Computed values

ωB97M-V without VV10//ωB97X-D3(BJ) gives gaseous SiOClBr (name: bromochlorooxosilicon) a dipole moment of 3.38 D.
rev-vdW-DF2//r2SCAN+rVV10 gives the reaction Al(Me2amd)3* → Al vacancy + Al(Me2amd)3(g) (Me2amd = N,N'-dimethylacetamidinate) at a top Al atom (originally bonded to 5 F) on α-AlF₃(011̄2), 5c site (1.92 nm² supercell) (remark: not checked against measurements; a state may be metastable) a desorption energy of the volatile etch product of 3.85 eV.